Computed values

When triclinic MoSc2CaO6 (P1, No. 1) is calculated with DFT-HSE06, the sizes of the largest moments within atomic spheres (Mo) is 1.08 μB.